Calculated properties

[RPBE ΔSCF on r2SCAN+rVV10 geometries] bare Cu(111), O atom (bonded to C and Si; one of 3 alike) of intact adsorbed Si(OEt)4, coverage 0.67 per nm² (remark: its lab check passed, but had no case like this): O 1s binding energy (referenced to the Fermi level, calibrated to one measured line) = 532.63 eV
[r2SCAN+rVV10] a 6-atom Sn cluster on Ir(111), unreacted with the surface (remark: this method missed its lab check; a larger cell may hold a lower, longer shape): energy change on going from the flat-lying to the heaped or upright form = 2.07 eV
[r2SCAN+rVV10] one V atom on substrate-free monolayer 1H-MoSe₂ with one vacant Mo site, at the site where it adsorbs (remark: this method missed its lab check): magnitude of z relative to the sheet midplane = 2.37 Å
[PBEsol (partly with r2SCAN force constants) + T-matrix and Boltzmann transport] zinc-blende GaAs (space group F-43m), Ni on Ga's site, neutral, 3 unpaired electrons, 1e20 defects/cm³ (remark: the same calculation in r2SCAN missed its lab check; leaves out scattering by the defect's spin or reorientation; from a small supercell, whose images affect the defect strongly; sensitive to a small gap between the defect's levels): decrease in the lattice contribution to the thermal conductivity at room temperature = 20 %, additional thermal resistivity at room temperature = 6.9 m K/kW
[LAK on r2SCAN geometries] a-In–Ga–Zn–O with cation ratio In:Ga:Zn = 2:1:3, O atom (neighbours Zn at 1.96 Å (which has 3 O), Zn at 2.01 Å (4 O), In at 2.21 Å (5 O), In at 2.23 Å (5 O); 3.14 Å from the defect) at an O vacancy with one H 3.5 Å away (charge 0; as H on metal; the missing O was bonded to 1 Ga and 3 Zn; the metals nearest to the vacant site are Zn at 1.6 Å, Zn at 2.0 Å, Zn at 2.0 Å, Zn at 2.2 Å and Zn at 3.2 Å) (remark: not checked against measurements; a learned potential made the glass; this form is never the stable one in HSE06): isotropic ¹⁷O hyperfine constant a_iso = -44.9 MHz, oxygen-17 principal hyperfine parameter A of smallest magnitude = -35.8 MHz, principal value of A(¹⁷O) with the second-largest magnitude = -36.2 MHz, ¹⁷O HFC tensor principal value of greatest magnitude = -62.6 MHz
[rev-vdW-DF2//r2SCAN+rVV10] a-SiO₂ with 4.1 OH/nm², reaction O-H* + O-VCl3* → (O)2VCl2* + HCl (later ligand exchange; following O-H* + VCl4 → O-VCl3* + HCl; the grafted V is bonded to one O and one OH of the surface), slab model with a 1.45 nm² lateral cell (remark: not checked against measurements; one patch of a glass that a learned potential made): ΔE_rxn (separated products) = 0.62 eV, reaction energy to the adsorbed products, before desorption = 0.32 eV, energy cost of desorbing the gaseous product from the surface = 0.30 eV
[LAK on r2SCAN geometries] amorphous Ga2O3, Ga atom (bonded to 4 O; 2.84 Å from the defect) at interstitial H (charge -1; as a hydroxyl; nearest metals Ga at 2.4 Å, Ga at 2.6 Å, Ga at 2.8 Å, Ga at 2.8 Å and Ga at 2.9 Å) (remark: such values missed their lab check; a learned potential made the glass; metals trap two of the electrons; the sign means little, as η is near 1): ⁷¹Ga quadrupolar coupling constant C_Q = 18.5 MHz
[r2SCAN+rVV10 with HSE06 band edges] ordered AlSb₀.₇₅As₀.₂₅ (space group P-43m, no. 215), Li substituting for Al (Li_Al), ordered alloy, under the most favorable growth conditions for the defect, Δμ_Li = -1.01 eV and Δμ_Al = -0.48 eV relative to the elemental phases (remark: not checked against measurements): formation energy at the VBM for charge state -1 = 2.27 eV, formation energy at the VBM for charge state -2 = 2.88 eV, formation energy for E_F in the middle of the band gap = 1.46 eV
[RPBE//r2SCAN+rVV10] (111) surface of germanium with every outermost atom terminated by a single hydrogen atom, etch step (*Ge)3Ge(NH2) + H2O(g) → (*Ge)2Ge(NH2)(OH) + *GeH (H2O breaking the Ge-Ge back bond), simulation box with 1.25 nm² in-plane area (remark: not checked against measurements): reactant adsorption energy (negative if bound) = -0.09 eV, ΔE (separated reactants → product) = 1.28 eV
[rev-vdW-DF2] clean AlN(10-10) surface, ordered monolayer of the carboxylic acid C13H23F3O2 (R-COOH → RCOO* + H*, R = 12,12,12-trifluorododecyl, H* on a surface anion), packing density 4.32 molecules/nm², 2 per supercell: number of tail bonds in the gauche conformation = 0 per cell, number of adsorbate–surface bonds averaged over the molecules = 1.5 per molecule, avg. bond length, adsorbate O to substrate Al = 1.85 Å
[DD-r2SCAN] beta-Si3N4 (space group P63/m), Mg on Si's site next to Si on N's site, on the N site with 3 Si neighbours at a mean 1.74 Å, net spin 1 μB at charge +2 and 0 μB at charge +1, in a metastable form at charge +1 (remark: it has rearranged away from the named sites): generalised configuration coordinate offset ΔQ between the +2 and +1 charge states = 2.35 amu^½ Å, largest single-atom relaxation between charge states +2 and +1 = 0.23 Å
[one-shot HSE06 on r2SCAN+rVV10 orbitals and geometries] substrate-free ZrO₂ film with a thickness of 6 cation layers, cut parallel to the (100) plane of the polar Pca21 crystal, polar axis c, 1×2 cell, bare, doped with 1 N for O and 1 F for O per 51 Å² cell, dopants in the outermost cation layer (remark: not checked against measurements): N doping energy relative to HF and NH₃ as reactants and H₂O as product = 0.947 eV per N